Computed values

[r2SCAN+D3(BJ)] orthorhombic O (Cmme) (remark: without LO-TO splitting): top optical phonon = 1608 cm-1